Calculated properties

thallium chromium fluoride Tl2CrF6 in P-3m1, trigonal, (11-20) slab, 8.7 Å slab / HISS / electron affinity (EA) 5.79 eV
Mg6Ir2Ag intermetallic in P-3m1, trigonal, (11-20) slab, 9.1 Å slab / MACE-MPA-0 (machine-learned potential) / surface energy per unit area 0.95 J m-2